DFT results

r2SCAN predicts that Na on Ir's site in IrAl (Pm-3m) has a q_Bader(Na) of 0.72 e, a Na site moment, m(Na) of 0 Bohr magnetons, a relaxation volume of 3.8 Å^3, a minimum Na-Al distance of 2.61 Å and a minimum Na-Ir distance of 3.00 Å. r2SCAN predicts that interstitial Na (Naᵢ) in C1 N1 Ti2 (I4₁/amd) (alloy with ordered site occupancies) has a q_Bader(Na) of 0.72 e, a Na site moment, m(Na) of 0 Bohr magnetons, a relaxation volume of 19.0 Å^3, a minimum Na-N distance of 1.95 Å, a minimum Na-Ti distance of 2.09 Å and a minimum Na-C distance of 2.16 Å. r2SCAN gives Na diffusing by the vacancy mechanism in divanadium nitride (P3̄1m) (on the V sublattice, in a pair with one V vacancy) a net atomic charge of Na from Bader analysis, lowest-energy state of 0.78 e, a m_Na, lowest-energy state of 0 Bohr magnetons, a ΔV_rel (ground state) of -0.4 Å^3, a shortest Na-N distance in the lowest-energy state of 2.20 Å and a shortest Na-V distance in the lowest-energy state of 2.58 Å.